DFT results

crystal & symmetry & theory & result \\
\hline
TlRhF4 & C2/c & DFT-r2SCAN & cell volume per atom 14.8 Å³ per atom \\
trigonal SiAs2 & P3 & r2SCAN+rVV10 & magnetic moment per atom 0.00 Bohr magnetons per atom \\
Cs2NiSb2 & Immm & DFT-r2SCAN & ΔEf -0.40 eV atom⁻¹ \\
Si2P2Se & Imm2 & r2SCANh & ΔEf -0.26 eV atom⁻¹ \\
orthorhombic potassium copper sulfide KCuS & Pnma & DFT-HSE06 & calculated Eg^dir 2.97 eV \\
hexagonal U-Mn-Sn compound UMn6Sn6 & P6/mmm & r2SCAN+rVV10 & largest local moment 3.68 μB; μ_0M_s 0.81 T; abs((N_↑ − N_↓)/(N_↑ + N_↓)) at EF 43 %; energy by which FM order is favored over the best competing order -62 meV per magnetic atom \\
tetragonal cesium rubidium chloride CsRbCl2 & P4/mmm & r2SCAN+rVV10 & static dielectric constant κ 6.6 \\
RaYMn2O6 & Pmc21 & DFT-r2SCAN & ΔEf -2.69 eV atom⁻¹ \\